DFT results

| Crystal | Symmetry | System | Theory | Result |
|---|---|---|---|---|
| HfSe2 (hafnium(IV) selenide) | No. 164 | 1T phase | r2SCAN+rVV10 | Bader charge of Se (on the site beside 3 Hf) -1.01 e; Bader charge of Hf (on the site beside 6 Se) 2.03 e |
| zinc-blende ZnSe | F-43m | Al on Zn's site next to interstitial H, charge 0, atom: Se with 1 Al at 2.44 Å and 3 Zn at 2.46 to 2.48 Å, 2.4 Å from the defect | r²SCAN | Bader charge of Se (ground state) -1.02 e; change in the Bader charge of Se (from the perfect crystal) -0.22 e |